First-principles data

Compound & Space group & System & Method & Remark & Result \\
\hline
CuAl2 & I4/mcm & free-standing 0.8 nm thick (100) film, 8 atomic layers, both faces Al-terminated and cut 1.09 Å above the next Al layer, with 3.5 F atoms/nm² adsorbed in an ordered layer on the top face, 300 K, current along [010] & r²SCAN & not checked against measurements & ballistic conductance per width 8.17 G₀/nm; ballistic conductance per cross-sectional area 0.792 ×10¹⁵ S/m²; ratio to the bulk's ballistic conductance per area 0.854; ratio to the bulk's conductivity (at the same constant relaxation time) 0.701; ratio to the clean film's ballistic conductance (along the same crystal direction) 1.05 \\
MgO(100) (clean surface) & - & etch step HF(g) → F (on 1 Mg) + H (on 1 O) (HF splitting its H-F bond, starting over Mg and O), 1.41 nm² surface cell & r²SCAN+rVV10 & charges from the smooth valence density & total Bader charge of the atoms that came from the gas (with the products adsorbed) -0.17 e \\
Mn-substituted m-phase HfO$_2$ (P21/c) with a Mn cation fraction of 3.12% and a compensating O-vacancy fraction of 1.56% & - & zero stress, one Hf$_{31}$MnO$_{63}$ special quasirandom structure (SQS) & GGA-PBEsol & not checked against measurements & energy relative to the polar Pca21 phase -59.5 meV per formula unit \\
HfO$_2$:(Ga,Ta) in the polar Pca2₁ phase, on 12.5% and 12.5% of cation sites respectively & - & no applied stress, one quasirandom Hf$_{24}$Ga$_4$Ta$_4$O$_{64}$ supercell, single-domain homogeneous reversal, Pbcm-mediated, O crossing from one side of the cation planes to the other & r²SCAN+rVV10 & this method missed its lab check; real films switch at far lower fields & intrinsic coercive field from the path's steepest slope (forward) 14.7 MV/cm; intrinsic coercive field from the path's steepest slope (backward) 15.2 MV/cm \\
neutral S atom interacting with a neutral Cr atom in vacuum & - & lowest-lying state found, measured from the free-atom dissociation limit & scalar-relativistic ωB97M-V & not checked against measurements & interaction energy (1.1 Å apart) 40.67 eV; interaction energy (1.2 Å apart) 25.48 eV; interaction energy (1.3 Å apart) 15.10 eV; interaction energy (1.4 Å apart) 8.299 eV; interaction energy (1.5 Å apart) 3.856 eV; interaction energy (1.6 Å apart) 1.039 eV \\
the reaction Pt(CH3)3(Cp)* → Pt(CH3)2(Cp)* + CH3* on Si-terminated PtSi(011) (axes b < a < c) & - & - & rev-vdW-DF2 & this method missed its lab check & activation barrier from the adsorbed reactant 0.38 eV; energy of the transition state relative to the gas-phase reactant -0.45 eV \\
SiHCl3 adsorbed on bare Co(0001) & - & coverage 1.19 per nm², intact & r²SCAN+rVV10 & this method missed its lab check; at best metastable, as a reacted form is lower in r2SCAN+rVV10 & adsorption energy (negative if bound) -0.52 eV \\
N-for-O substitution in amorphous In-Ga oxide with 1 In to every 5 Ga & - & site: O, original coordination: 3 Ga (1.85, 1.90, 1.91 Å), Fermi level: CBM, reference states: ½N$_2$ and ½O$_2$ & DD-PBE0 & a learned potential made the glass; not checked against measurements, and a related check on crystals missed; a single hole may be bound too weakly; one site in one model & formation energy (charge 0) 4.43 eV \\